Computed values

Task: estimate the HSE06 hybrid DFT result for the B_Al–Li_Al center in 2H-AlN (charge 0, spin 1, about C1 symmetry, nucleus: N with 3 Al at 1.89 to 1.90 Å and 1 Li at 2.27 Å, 3.46 Å from the atom with the most spin).
Answer: ¹⁴N principal hyperfine coupling constant (smallest in magnitude) -6.25 MHz, ¹⁴N HFC principal value Aii (second largest in magnitude) -6.68 MHz, ¹⁴N HFC tensor principal value of greatest magnitude 44.2 MHz and core spin-polarisation contribution to the ¹⁴N Fermi contact term -16.8 MHz